Simulation summary

Within r2SCAN on HSE06 geometries, a Re dopant on a Ga site in wurtzite GaN (P63mc) (charge +2, spin 1, about C3v symmetry, nucleus: N with 4 Ga at 1.93 to 1.96 Å, 3.77 Å from the atom with the most spin, mean of 6 alike) (remark: the sign means little, as η is near 1) is found to have an e²Qq/h (¹⁴N) of -0.17 MHz.
A Si dopant on a B site in c-BN (charge 0, spin 1/2, about C3v symmetry, nucleus: N with 4 B at 1.57 Å, 2.99 Å from the atom with the most spin, mean of 3 alike) was studied in r2SCAN on HSE06 geometries (remark: this charge is never the stable one; the cell is far too small for this state), where its e²Qq/h (¹⁴N) equals 0.23 MHz and its integrated spin magnetization in the atom's Voronoi volume equals 0.005 electrons.
Within r2SCAN on HSE06 geometries, a N dopant on an O site next to a N dopant on an O site in rutile SnO2 (charge +1, spin 1/2, about C1 symmetry, nucleus: N with 1 N at 1.42 Å and 2 Sn at 2.09 to 2.13 Å, part of the defect and with the most spin) (remark: this charge is never the stable one) is found to have an e²Qq/h (¹⁴N) of -4.31 MHz and an integrated spin magnetization in the atom's Voronoi volume of 0.658 electrons.
Within PBEsol on HSE06 geometries, a Zr dopant on an Al site next to a Ga dopant on an Al site in wurtzite AlN (P63mc) (charge 0, spin 1/2, about Cs symmetry, nucleus: N with 3 Al at 1.85 to 1.87 Å and 1 Zr at 2.14 Å, 2.14 Å from the atom with the most spin) (remark: the sign means little, as η is near 1) is found to have an e²Qq/h (¹⁴N) of 0.52 MHz.